First-principles data

MoSeTe, nanosheet, two layers, turned 180°, Te over Mo
functional: HSE06@PBE
remark: doubtful
electron affinity: 4.39 eV

MoTe2, nanosheet
functional: HSEsol
electron affinity: 3.64 eV

HgGeSe2, nanosheet, two layers, parallel, Se over Se
functional: GGA-PBEsol
remark: doubtful: the smearing may have much effect on the result
electron affinity: 5.48 eV

GeC, nanosheet, two layers, turned 180°, C over Ge
functional: SCAN
electron affinity: 3.03 eV

MoSTe, nanosheet
functional: r²SCAN
remark: doubtful
electron affinity: 3.29 eV

ZrSSe, nanosheet
functional: GGA-PBE
electron affinity: 5.22 eV

HfSe2, sheet, two layers, parallel, Se over Hf
functional: LDA
electron affinity: 5.37 eV

MnBi2Te4, nanosheet
functional: HSE03
electron affinity: 3.83 eV